Calculated properties

r2SCAN gives CdTh(AsO4)2 (I-4m2) a NN As–O separation of 1.68 angstrom, a NN Cd–O separation of 2.35 angstrom and a NN Th–O separation of 2.35 angstrom.

r2SCAN predicts that Sr4Mg3Zn (P4/mmm) has a NN Sr–Zn separation of 3.42 angstrom and a NN Sr–Mg separation of 3.61 angstrom.

r2SCAN predicts that YAgSn3 (Pbcm) has a NN Ag–Sn separation of 2.90 angstrom, a shortest Sn–Sn bond length of 3.07 angstrom and a NN Y–Sn separation of 3.15 angstrom.

r2SCAN gives Y4GaSi3 (Pmm2) a shortest Si–Si bond length of 2.51 angstrom, a NN Ga–Si separation of 2.52 angstrom, a NN Y–Ga separation of 2.98 angstrom and a NN Y–Si separation of 2.98 angstrom.

r2SCAN+rVV10 gives Bi8S3 (R-3m) a NN Bi–S separation of 2.81 angstrom and a shortest Bi–Bi bond length of 3.01 angstrom.

r2SCAN gives Ba4CaInAl5 (P-6m2) a shortest Al–Al bond length of 2.71 angstrom, a NN Ba–Al separation of 3.49 angstrom, a NN Ca–Al separation of 3.49 angstrom and a NN Ca–In separation of 3.49 angstrom.

r2SCAN predicts that Y2Rh4Ge3 (Cmce) has a NN Rh–Ge separation of 2.49 angstrom and a NN Y–Rh separation of 2.89 angstrom.

r2SCAN gives Sc4SeS4 (C2/m) a NN Sc–S separation of 2.51 angstrom and a NN Sc–Se separation of 2.73 angstrom.